First-principles data

compound  system  theory  remark  result
SiO2/Si(001) stack  added Br atom (bonded to 1 Si at 2.20 Å; 2.7 Å into the amorphous SiO2 from the interface) at a Si dangling bond (backed by three O) with added Br (charge 0; 2.9 Å into the amorphous SiO2 from the interface) in a stack  PBEsol ΔSCF on HSE06 geometries  atoms' shifts narrowly missed their lab check; one small model of the interface  core-level Br 3d5/2 binding energy (from the valence band maximum of Si, calibrated to one measured line) 70.22 eV
(10-10) surface of AlN with one OH group bound to each outermost aluminum atom and one hydrogen atom to each outermost nitrogen atom  Br atom (no bond to the surface; accepting 2 H bonds from N, accepting 2 H bonds from O) of reacted HBr (split into Br (with no bond to the surface) and H (on O)), coverage 1.08 × 10¹⁴ cm⁻²  HSE06 ΔSCF on r2SCAN+rVV10 geometries  its lab check passed, but had no case like this; the surface is metastable, as it has a lower form; other products may be lower  core-level Br 3d5/2 binding energy (from the vacuum level of the adsorbate-free surface, calibrated to one measured line) 72.88 eV